Calculated properties

## aqueous reaction Si(NHSiH₃)₂F-NHSiH₃ + H₂PO₄⁻ (Si–N scission, SiN_x cluster model), extra explicit waters: 3, etchant: 1 M, mechanism: associative
ωB97M-V/SMD//B3LYP-D4 results
remark: this method missed its lab check
ΔG of the reactant complex vs. separated reactants (25 °C): 19.1 kJ mol⁻¹
relative Gibbs energy of TS1 (Si-O formation, 25 °C, separated reactants taken as zero): 36.6 kJ mol⁻¹
free-energy difference at 25 °C (first intermediate, an adduct, minus separated reactants): 17.7 kJ mol⁻¹
ΔG‡(TS2, H transfer) measured from the separated reactants at 25 °C: 33.4 kJ mol⁻¹
ΔG of the second intermediate vs. separated reactants (adduct, 25 °C): -0.2 kJ mol⁻¹
Gibbs free energy of TS3 (Si-N bond cleavage) relative to the separated reactants at 25 °C: 0.6 kJ mol⁻¹

## Si–O bond cleavage in Si(OSiH₃)₂(OH)-OSiH₃ (a cluster model of SiO₂) by aqueous NH₂OH attacking through its O atom, extra explicit waters: 3, etchant: 1 M, mechanism: associative
LC-ωPBE-D3(BJ)/SMD//B3LYP-D4 results
remark: this method missed its lab check
ΔG of the reactant complex vs. separated reactants (25 °C): 23.1 kJ mol⁻¹
relative Gibbs energy of TS1 (Si-O formation, 25 °C, separated reactants taken as zero): 43.7 kJ mol⁻¹
free-energy difference at 25 °C (first intermediate, an adduct, minus separated reactants): 31.3 kJ mol⁻¹
ΔG of the second intermediate vs. separated reactants (adduct, 25 °C): 90.2 kJ mol⁻¹
G(product complex) − G(separated reactants) at 25 °C: 48.3 kJ mol⁻¹

## Si–Si scission by aqueous N(CH₃)₄⁺/OH⁻ in SiH(SiH₃)₂-SiH₃ (Si cluster model), explicit solvation by 3 extra waters, 1 molar etchant in preassociated form, associative channel
ωB97M-V/C-PCM//B3LYP-D4 results
remark: this method missed its lab check
ΔG of the reactant complex vs. separated reactants (25 °C): 34.7 kJ mol⁻¹
relative Gibbs energy of TS1 (Si-O formation, 25 °C, separated reactants taken as zero): 36.7 kJ mol⁻¹
free-energy difference at 25 °C (first intermediate, an adduct, minus separated reactants): 17.5 kJ mol⁻¹
free energy of the Si–Si cleavage transition state TS2 at 25 °C relative to the reactants at infinite separation: 37.6 kJ mol⁻¹
Gibbs free energy change at 25 °C from the separated reactants to the second intermediate, with the bond broken and a new group bonded to the central atom: 34.3 kJ mol⁻¹
G(product complex) − G(separated reactants) at 25 °C: -69.5 kJ mol⁻¹

## aqueous reaction Si(NH₂)₂F-NHSiH₃ + NH₂O⁻ (Si–N scission, SiN_x cluster model), extra explicit waters: 3, etchant: 1 M, mechanism: associative
ωB97M-V/SMD//B3LYP-D4 results
remark: this method missed its lab check
ΔG of the reactant complex vs. separated reactants (25 °C): 18.5 kJ mol⁻¹
relative Gibbs energy of TS1 (Si-O formation, 25 °C, separated reactants taken as zero): 45.1 kJ mol⁻¹
free-energy difference at 25 °C (first intermediate, an adduct, minus separated reactants): -17.4 kJ mol⁻¹
ΔG‡(TS2, H transfer) measured from the separated reactants at 25 °C: 0.0 kJ mol⁻¹
ΔG of the second intermediate vs. separated reactants (adduct, 25 °C): -12.5 kJ mol⁻¹
G_rel of the 3rd TS (Si-O bond-forming step, T = 25 °C, zero at separated reactants): 36.7 kJ mol⁻¹

## wet-etch step in which HF in water breaks the Y-O bond of the Y₂O₃ cluster model Y(OH)₂(H₂O)-OY(OH)₂(H₂O), microsolvated by 3 extra waters, 1 mol/L etchant, metal binds the entering ligand first
r²SCAN-D4/SMD//B3LYP-D4 results
remark: this method missed its lab check; includes the metal's uptake of water; the metal may hold too few waters; forms with a further bridge, which can be much lower, were left out
ΔG of the reactant complex vs. separated reactants (25 °C): -100.2 kJ mol⁻¹
relative Gibbs energy of TS1 (Y-F formation, 25 °C, separated reactants taken as zero): -83.3 kJ mol⁻¹
Gibbs free energy change from the separated reactants to the bond-intact intermediate bearing a new non-water ligand on the metal center at 25 °C: -118.5 kJ mol⁻¹
free energy of the second transition state (Y–O bond breaking) relative to the isolated reactants at 25 °C: -88.0 kJ mol⁻¹
G(product complex) − G(separated reactants) at 25 °C: -98.1 kJ mol⁻¹

## hydrolysis of Ga(OH)₂(H₂O)–AsH₂ (a cluster mimicking GaAs) at the Ga–As bond promoted by NH₃(aq), microsolvated by 3 additional H2O, c(etchant) = 1 mol/L, bond hydrolysis
ωB97M-V/SMD//B3LYP-D4 results
remark: this method missed its lab check; includes the metal's uptake of water; the metal may hold too few waters
ΔG of the reactant complex vs. separated reactants (25 °C): -16.4 kJ mol⁻¹
relative Gibbs free energy of transition state 1 (H transfer, 25 °C, separated reactants = 0): 67.4 kJ mol⁻¹
G(product complex) − G(separated reactants) at 25 °C: -14.4 kJ mol⁻¹

## the aqueous cleavage of the Si-N bond of Si(NHSiH3)(OSiH3)(OH)-NHSiH3 (a cluster model of silicon oxynitride) by water, 3 further explicit waters, in pure water, associative path
ωB97M-V/C-PCM//B3LYP-D4 results
remark: this method missed its lab check
ΔG of the reactant complex vs. separated reactants (25 °C): 19.3 kJ mol⁻¹
free-energy difference at 25 °C (first intermediate, an adduct, minus separated reactants): 94.4 kJ mol⁻¹
ΔG of the second intermediate vs. separated reactants (adduct, 25 °C): 28.6 kJ mol⁻¹
G(product complex) − G(separated reactants) at 25 °C: -9.5 kJ mol⁻¹

## the aqueous cleavage of the Sn-O bond of Sn(OH)3-OSi(OH)3 (a cluster model of a silicate of Sn) by H3PO4, 3 further explicit waters, etchant at 1 mol/L, a path on which the metal first binds the new group
ωB97M-V/SMD//B3LYP-D4 results
remark: this method missed its lab check; includes the metal's uptake of water; the metal may hold too few waters; forms with a further bridge, which can be much lower, were left out
ΔG of the reactant complex vs. separated reactants (25 °C): -24.5 kJ mol⁻¹
relative Gibbs energy of TS1 (Sn-O formation, 25 °C, separated reactants taken as zero): -3.5 kJ mol⁻¹
ΔG of the first intermediate (bond unbroken, new non-aqua ligand on the metal) vs. separated reactants at 25 °C: -69.8 kJ mol⁻¹
ΔG‡ of TS2 (2 H transfers) measured from the separated reactants at 25 °C: -40.5 kJ mol⁻¹
free energy of intermediate 2, with the bond unbroken and a new non-aqua ligand on the metal centre, relative to the isolated reactants at 25 °C: -44.8 kJ mol⁻¹
G(product complex) − G(separated reactants) at 25 °C: -53.7 kJ mol⁻¹

## aqueous cleavage of the Si-O bond of Si(CH3)3-OSi(OH)3 (a cluster model of a silylated oxide or low-k film) by water (helped by H3PO4), explicit solvation by 3 extra waters, 1 molar etchant, direct channel, not via an adduct
r²SCAN-D4/SMD//B3LYP-D4 results
remark: this method missed its lab check
ΔG of the reactant complex vs. separated reactants (25 °C): 18.6 kJ mol⁻¹
Gibbs energy at 25 °C of the activated complex (forming Si···O, breaking Si···O, transfer of 2 H) minus that of the isolated reactants: 95.8 kJ mol⁻¹
G(product complex) − G(separated reactants) at 25 °C: 12.1 kJ mol⁻¹

## solution-phase Si–Br scission by H₃PO₄ (halogen-etched silicon model cluster Si(SiH₃)₃–Br, water as solvent), extra explicit waters: 3, etchant: 1 M, mechanism: associative
ωB97M-V/C-PCM//B3LYP-D4 results
remark: this method missed its lab check
ΔG of the reactant complex vs. separated reactants (25 °C): 23.9 kJ mol⁻¹
relative Gibbs energy of TS1 (Si-O formation, 25 °C, separated reactants taken as zero): 23.7 kJ mol⁻¹
ΔG(INT) vs. separated reactants (adduct, 25 °C): 19.8 kJ mol⁻¹
G(product complex) − G(separated reactants) at 25 °C: -15.0 kJ mol⁻¹

## H₂O₂-induced Nb–N bond breaking without O–O dissociation at an oxidized niobium nitride surface in water (cluster model: NbO(OH)₂-NHNbO(OH)₂), microsolvated by 3 extra waters, 1 mol/L etchant, metal binds the entering ligand first
r²SCAN-D4/SMD//B3LYP-D4 results
remark: this method missed its lab check; includes the metal's uptake of water; the metal may hold too few waters; forms with a further bridge, which can be much lower, were left out
ΔG of the reactant complex vs. separated reactants (25 °C): -58.8 kJ mol⁻¹
relative Gibbs energy of TS1 (Nb-O formation, 25 °C, separated reactants taken as zero): -52.8 kJ mol⁻¹
ΔG of the first intermediate (bond unbroken, new non-aqua ligand on the metal) vs. separated reactants at 25 °C: -64.3 kJ mol⁻¹
free energy of intermediate 2, with the bond unbroken and a new non-aqua ligand on the metal centre, relative to the isolated reactants at 25 °C: -51.2 kJ mol⁻¹
G(product complex) − G(separated reactants) at 25 °C: -156.4 kJ mol⁻¹

## Si-Si bond cleavage by aqueous OH⁻ at SiH₂-SiH₂ in the SiH₂(SiH₂)₃ ring cluster model of amorphous silicon, explicit solvation by 3 extra waters, 1 molar etchant, direct channel, not via an adduct
PBE0-D3(BJ)/SMD//B3LYP-D4 results
remark: this method missed its lab check
ΔG of the reactant complex vs. separated reactants (25 °C): 36.7 kJ mol⁻¹
Gibbs energy at 25 °C of transition state 1 (Si–O formation with Si–Si scission) with respect to the infinitely separated reactants: 55.3 kJ mol⁻¹
relative Gibbs energy ΔG of the intermediate (bond cleaved, incoming group bound to the central atom, 25 °C, separated reactants as zero): -17.8 kJ mol⁻¹
ΔG‡(TS2, H transfer) measured from the separated reactants at 25 °C: -6.3 kJ mol⁻¹
G(product complex) − G(separated reactants) at 25 °C: -103.8 kJ mol⁻¹

## the aqueous cleavage of the Ge-Ge bond of Ge(OGeH3)3-GeH3 (a cluster model of germanium under its native oxide) by OH⁻, 3 further explicit waters, etchant at 1 mol/L, associative path
ωB97M-V/C-PCM//B3LYP-D4 results
remark: this method missed its lab check
ΔG of the reactant complex vs. separated reactants (25 °C): 38.9 kJ mol⁻¹
relative Gibbs energy of TS1 (Ge-O formation, 25 °C, separated reactants taken as zero): 47.4 kJ mol⁻¹
free-energy difference at 25 °C (first intermediate, an adduct, minus separated reactants): 3.5 kJ mol⁻¹
free energy of the Ge–Ge cleavage transition state TS2 at 25 °C relative to the reactants at infinite separation: 60.8 kJ mol⁻¹
Gibbs free energy change at 25 °C from the separated reactants to the second intermediate, with the bond broken and a new group bonded to the central atom: 50.2 kJ mol⁻¹
ΔG‡ for H transfer via TS3 measured from the separated reactants at 25 °C: 68.3 kJ mol⁻¹

## HF₂⁻-mediated Ge–Si bond scission in the SiGe model cluster Ge(SiH₃)₂(OH)-SiH₃ in water, explicit solvation by 3 extra waters, 1 molar etchant, direct channel, not via an adduct
ωB97M-V/SMD//B3LYP-D4 results
remark: this method missed its lab check
ΔG of the reactant complex vs. separated reactants (25 °C): 20.2 kJ mol⁻¹
G(product complex) − G(separated reactants) at 25 °C: -9.3 kJ mol⁻¹

## the aqueous cleavage of the Si-Si bond of SiF-Si under the dimer of a nine-atom cage cut from Si(100) and capped with H (a cluster model of silicon) by HF, 3 further explicit waters, etchant at 1 mol/L, associative path
ωB97M-V/C-PCM//B3LYP-D4 results
remark: this method missed its lab check
ΔG of the reactant complex vs. separated reactants (25 °C): 37.0 kJ mol⁻¹
first transition-state free energy with respect to infinitely separated reactants (silicon–fluorine bond formation and hydrogen transfer, 25 °C): 63.0 kJ mol⁻¹
ΔG(INT) vs. separated reactants (adduct, 25 °C): 60.7 kJ mol⁻¹
ΔG‡ measured from the separated reactants at 25 °C (TS2: Si–Si scission and H transfer): 96.7 kJ mol⁻¹
G(product complex) − G(separated reactants) at 25 °C: -75.8 kJ mol⁻¹

## the aqueous cleavage of the Ga-N bond of GaCl2(H2O)-NH2 (a cluster model of GaN) by HF, 3 further explicit waters, etchant at 1 mol/L, a path on which the metal first binds the new group
LC-ωPBE-D3(BJ)/SMD//B3LYP-D4 results
remark: this method missed its lab check; includes the metal's uptake of water; the metal may hold too few waters
ΔG of the reactant complex vs. separated reactants (25 °C): 14.0 kJ mol⁻¹
first transition-state free energy with respect to infinitely separated reactants (gallium–fluorine bond formation and hydrogen transfer, 25 °C): 40.6 kJ mol⁻¹
Gibbs free energy change from the separated reactants to the bond-intact intermediate bearing a new non-water ligand on the metal center at 25 °C: 3.2 kJ mol⁻¹
Gibbs energy of the Ga–N cleavage/H-transfer transition state TS2 at 25 °C relative to the reactants at infinite separation: 55.0 kJ mol⁻¹
G(product complex) − G(separated reactants) at 25 °C: -5.5 kJ mol⁻¹

## aqueous-phase scission of the silicon–oxygen bond in Si(OH)₃-OSiH₃ (a molecular model for SiO₂) by the F⁻ ion, no further explicit waters, etchant at 1 mol/L, associative path
ωB97M-V/SMD//B3LYP-D4 results
remark: this method missed its lab check; with so few waters the separated reactants lie too high, so the etchant seems too reactive
ΔG of the reactant complex vs. separated reactants (25 °C): -40.4 kJ mol⁻¹
relative Gibbs energy of TS1 (Si-F formation, 25 °C, separated reactants taken as zero): -25.5 kJ mol⁻¹
ΔG(INT) vs. separated reactants (adduct, 25 °C): -54.3 kJ mol⁻¹
free energy of the second transition state (Si–O bond breaking) relative to the isolated reactants at 25 °C: -10.6 kJ mol⁻¹
G(product complex) − G(separated reactants) at 25 °C: -34.6 kJ mol⁻¹

## aqueous cleavage of the Si-O bond of Si(C2H5)(OH)2-OSiH3 (a cluster model of a low-k film or a silane's monolayer) by HF, extra explicit waters: 3, etchant: 1 M, mechanism: associative
ωB97M-V/C-PCM//B3LYP-D4 results
remark: this method missed its lab check
ΔG of the reactant complex vs. separated reactants (25 °C): 23.1 kJ mol⁻¹
free-energy difference at 25 °C (first intermediate, an adduct, minus separated reactants): 75.8 kJ mol⁻¹
ΔG of the second intermediate vs. separated reactants (adduct, 25 °C): 45.5 kJ mol⁻¹
G(product complex) − G(separated reactants) at 25 °C: 11.4 kJ mol⁻¹

## breaking of the Si–H bond in SiHF₂-H by aqueous HF₂⁻, extra explicit waters: 3, etchant: 1 M, mechanism: associative
ωB97M-V/C-PCM//B3LYP-D4 results
remark: this method missed its lab check
ΔG of the reactant complex vs. separated reactants (25 °C): 27.3 kJ mol⁻¹
free-energy difference at 25 °C (first intermediate, an adduct, minus separated reactants): -4.3 kJ mol⁻¹
ΔG of the second intermediate vs. separated reactants (adduct, 25 °C): 32.6 kJ mol⁻¹
Gibbs energy of the third transition state relative to the separated reactants (Si-H breaks and H transfer, 25 °C): 37.3 kJ/mol
G(product complex) − G(separated reactants) at 25 °C: -119.2 kJ mol⁻¹

## HF₂⁻-induced Si–C bond scission in SiF₃–CH₃ (low-k OSG cluster model) in aqueous solution, no further explicit waters, etchant at 1 mol/L, associative path
LC-ωPBE-D3(BJ)/SMD//B3LYP-D4 results
remark: this method missed its lab check; with so few waters the separated reactants lie too high, so the etchant seems too reactive
ΔG of the reactant complex vs. separated reactants (25 °C): 29.0 kJ mol⁻¹
ΔG(INT) vs. separated reactants (adduct, 25 °C): -0.9 kJ mol⁻¹
Gibbs energy of the second transition state relative to the separated reactants (Si-F forms, Si-C breaks and H transfer, 25 °C): 112.5 kJ/mol
G(product complex) − G(separated reactants) at 25 °C: -118.8 kJ mol⁻¹

## Si–Si bond cleavage in the SiGe cluster model Si(GeH₃)₂(OH)-SiH₃ by OH⁻ in aqueous solution, extra explicit waters: 3, etchant: 1 M, mechanism: associative
r²SCAN-D4/SMD//B3LYP-D4 results
remark: this method missed its lab check
ΔG of the reactant complex vs. separated reactants (25 °C): -20.0 kJ mol⁻¹
relative Gibbs energy of TS1 (Si-O formation, 25 °C, separated reactants taken as zero): 37.2 kJ mol⁻¹
free-energy difference at 25 °C (first intermediate, an adduct, minus separated reactants): 4.9 kJ mol⁻¹
free energy of the Si–Si cleavage transition state TS2 at 25 °C relative to the reactants at infinite separation: 27.0 kJ mol⁻¹
Gibbs free energy change at 25 °C from the separated reactants to the second intermediate, with the bond broken and a new group bonded to the central atom: 6.4 kJ mol⁻¹
ΔG‡ for H transfer via TS3 measured from the separated reactants at 25 °C: -2.0 kJ mol⁻¹

## water-only wet etch step on an oxidized Ta nitride surface (cluster TaO(OH)₂-NHTaO(OH)₂, Ta-N bond hydrolyzed), hydrolysis pathway, in pure water, 3 extra water molecules treated explicitly
r²SCAN-D4/SMD//B3LYP-D4 results
remark: this method missed its lab check; includes the metal's uptake of water; the metal may hold too few waters; forms with a further bridge, which can be much lower, were left out
ΔG of the reactant complex vs. separated reactants (25 °C): -111.1 kJ mol⁻¹
free energy change from the separate reactants to the Ta-N bond-breaking transition state at 25 °C: -69.4 kJ mol⁻¹
G(product complex) − G(separated reactants) at 25 °C: -133.1 kJ mol⁻¹

## H₃PO₄-mediated Si–N bond cleavage in the Si(OH)₃-NH₂ cluster model of SiN_x in water, extra explicit waters: 4, etchant: 1 M, mechanism: associative
ωB97M-V/C-PCM//B3LYP-D4 results
remark: this method missed its lab check
ΔG of the reactant complex vs. separated reactants (25 °C): -6.8 kJ mol⁻¹
relative Gibbs energy of TS1 (Si-O formation, 25 °C, separated reactants taken as zero): 1.6 kJ mol⁻¹
ΔG(INT) vs. separated reactants (adduct, 25 °C): -26.1 kJ mol⁻¹
free energy of the second transition state (Si–N bond breaking) relative to the isolated reactants at 25 °C: -13.6 kJ mol⁻¹
G(product complex) − G(separated reactants) at 25 °C: -69.1 kJ mol⁻¹

## aqueous reaction of the OH⁻ ion with ZrF₃-NHZr(OH)₃ (a model cluster for the oxidised surface of zirconium nitride) that breaks the Zr–N bond, microsolvated by 3 additional H2O, c(etchant) = 1 mol/L, bond hydrolysis
ωB97M-V/C-PCM//B3LYP-D4 results
remark: this method missed its lab check; includes the metal's uptake of water; the metal may hold too few waters; forms with a further bridge, which can be much lower, were left out
ΔG of the reactant complex vs. separated reactants (25 °C): -238.9 kJ mol⁻¹
free energy change from the separate reactants to the Zr-N bond-breaking transition state at 25 °C: -193.8 kJ mol⁻¹
G(product complex) − G(separated reactants) at 25 °C: -298.7 kJ mol⁻¹

## aqueous-phase scission of the silicon–oxygen bond in Si(OSiH₃)₂(OCH₃)-OSiH₃ (a molecular model for SiO₂) by the F⁻ ion, extra explicit waters: 3, etchant: 1 M, mechanism: associative
ωB97M-V/C-PCM//B3LYP-D4 results
remark: this method missed its lab check
ΔG of the reactant complex vs. separated reactants (25 °C): 42.1 kJ mol⁻¹
ΔG(INT) vs. separated reactants (adduct, 25 °C): 21.8 kJ mol⁻¹
free energy of the second transition state (Si–O bond breaking) relative to the isolated reactants at 25 °C: 81.2 kJ mol⁻¹
G(product complex) − G(separated reactants) at 25 °C: 25.8 kJ mol⁻¹

## aqueous cleavage of the Ge-S bond of Ge(OH)3-SGeH3 (a cluster model of sulfur-passivated germanium) by acid hydrolysis with H3O⁺, extra explicit waters: 3, etchant: 1 M, mechanism: associative
PBE0-D3(BJ)/SMD//B3LYP-D4 results
remark: this method missed its lab check; probably too high, as the hydronium must stay beside the bond
ΔG of the reactant complex vs. separated reactants (25 °C): 17.9 kJ mol⁻¹
ΔG‡(TS1) relative to separated reactants (Ge–O formation + 2 H transfers, 25 °C): 100.0 kJ mol⁻¹
ΔG(INT) vs. separated reactants (adduct, 25 °C): 89.7 kJ mol⁻¹
Gibbs energy of the Ge–S cleavage/H-transfer transition state TS2 at 25 °C relative to the reactants at infinite separation: 89.2 kJ mol⁻¹
G(product complex) − G(separated reactants) at 25 °C: 53.8 kJ mol⁻¹

## aqueous reaction Si(NH₂)(OH)₂-NHSiH₃ + OH⁻ (Si–N scission, SiN_x cluster model), extra explicit waters: 3, etchant: 1 M, mechanism: associative
ωB97M-V/C-PCM//B3LYP-D4 results
remark: this method missed its lab check
ΔG of the reactant complex vs. separated reactants (25 °C): -1.3 kJ mol⁻¹
relative Gibbs energy of TS1 (Si-O formation, 25 °C, separated reactants taken as zero): 44.9 kJ mol⁻¹
free-energy difference at 25 °C (first intermediate, an adduct, minus separated reactants): 16.3 kJ mol⁻¹
ΔG‡(TS2, H transfer) measured from the separated reactants at 25 °C: 37.8 kJ mol⁻¹
ΔG of the second intermediate vs. separated reactants (adduct, 25 °C): 8.0 kJ mol⁻¹
ΔG‡ for H transfer via TS3 measured from the separated reactants at 25 °C: 13.0 kJ mol⁻¹

## aqueous cleavage of the Si-O bond of SiF2-O in the ring SiF2O(SiH2O)4 (a cluster model of SiO2) by H3PO4, extra explicit waters: 3, etchant: 1 M, mechanism: associative
LC-ωPBE-D3(BJ)/SMD//B3LYP-D4 results
remark: this method missed its lab check
ΔG of the reactant complex vs. separated reactants (25 °C): 23.4 kJ mol⁻¹
relative Gibbs energy of TS1 (Si-O formation, 25 °C, separated reactants taken as zero): 25.2 kJ mol⁻¹
free-energy difference at 25 °C (first intermediate, an adduct, minus separated reactants): 15.0 kJ mol⁻¹
ΔG of the second intermediate vs. separated reactants (adduct, 25 °C): 38.1 kJ mol⁻¹
Gibbs free energy of TS3 (Si-O bond cleavage) relative to the separated reactants at 25 °C: 47.5 kJ mol⁻¹
G(product complex) − G(separated reactants) at 25 °C: 41.7 kJ mol⁻¹

## OH⁻-induced Si–C bond scission in Si(OH)F₂–CH₃ (low-k OSG cluster model) in aqueous solution, extra explicit waters: 3, etchant: 1 M, mechanism: associative
ωB97M-V/C-PCM//B3LYP-D4 results
remark: this method missed its lab check
ΔG of the reactant complex vs. separated reactants (25 °C): -27.9 kJ mol⁻¹
ΔG‡(TS1) relative to separated reactants (Si–O formation + 2 H transfers, 25 °C): 28.6 kJ mol⁻¹
ΔG(INT) vs. separated reactants (adduct, 25 °C): -34.0 kJ mol⁻¹
G(TS2) − ΣG(isolated reactants) for Si–C breaking with 2 H transfers at 25 °C: 113.5 kJ mol⁻¹
G(product complex) − G(separated reactants) at 25 °C: -139.8 kJ mol⁻¹

## OH⁻-mediated Ge–Sn bond scission in the GeSn model cluster GeF₃-SnH₃ in water, extra explicit waters: 3, etchant: 1 M, mechanism: associative
r²SCAN-D4/SMD//B3LYP-D4 results
remark: this method missed its lab check
ΔG of the reactant complex vs. separated reactants (25 °C): 31.0 kJ mol⁻¹
free-energy difference at 25 °C (first intermediate, an adduct, minus separated reactants): -54.0 kJ mol⁻¹
Gibbs energy of the second transition state relative to the separated reactants (Ge-O forms and Ge-Sn breaks, 25 °C): 34.3 kJ/mol
Gibbs free energy change at 25 °C from the separated reactants to the second intermediate, with the bond broken and a new group bonded to the central atom: 23.6 kJ mol⁻¹
ΔG‡ for H transfer via TS3 measured from the separated reactants at 25 °C: 20.6 kJ mol⁻¹
free energy of the third intermediate, with the bond cleaved and a new group attached to the centre, with respect to the isolated reactants at 25 °C: 21.8 kJ mol⁻¹

## aqueous cleavage of the Hf-O bond of Hf(OH)3-OAl(OH)2(H2O) (a cluster model of doped or mixed HfO2) by H2O2 (keeping its O-O bond), microsolvated by 3 extra waters, 1 mol/L etchant, metal binds the entering ligand first
ωB97M-V/C-PCM//B3LYP-D4 results
remark: this method missed its lab check; includes the metal's uptake of water; the metal may hold too few waters; forms with a further bridge, which can be much lower, were left out
ΔG of the reactant complex vs. separated reactants (25 °C): -109.2 kJ mol⁻¹
relative Gibbs energy of TS1 (Hf-O formation, 25 °C, separated reactants taken as zero): -45.4 kJ mol⁻¹
ΔG of the first intermediate (bond unbroken, new non-aqua ligand on the metal) vs. separated reactants at 25 °C: -91.6 kJ mol⁻¹
ΔG‡(TS2, H transfer) measured from the separated reactants at 25 °C: -88.8 kJ mol⁻¹
free energy of intermediate 2, with the bond unbroken and a new non-aqua ligand on the metal centre, relative to the isolated reactants at 25 °C: -116.1 kJ mol⁻¹
ΔG(separated reactants → TS3, 25 °C) for Hf–O formation coupled with 3 H transfers: -72.7 kJ mol⁻¹

## HF-assisted hydrolysis of the Si–N bond in the silicon nitride cluster model SiF₃-N(SiH₃)₂ in aqueous solution, extra explicit waters: 3, etchant: 1 M, mechanism: associative
PBE0-D3(BJ)/SMD//B3LYP-D4 results
remark: this method missed its lab check
ΔG of the reactant complex vs. separated reactants (25 °C): 34.2 kJ mol⁻¹
first transition-state free energy with respect to infinitely separated reactants (silicon–fluorine bond formation and hydrogen transfer, 25 °C): 38.7 kJ mol⁻¹
free-energy difference at 25 °C (first intermediate, an adduct, minus separated reactants): -3.4 kJ mol⁻¹
ΔG‡(TS2, H transfer) measured from the separated reactants at 25 °C: 23.4 kJ mol⁻¹
ΔG of the second intermediate vs. separated reactants (adduct, 25 °C): 14.5 kJ mol⁻¹
G_rel of the 3rd TS (Si-O bond-forming step, T = 25 °C, zero at separated reactants): 24.7 kJ mol⁻¹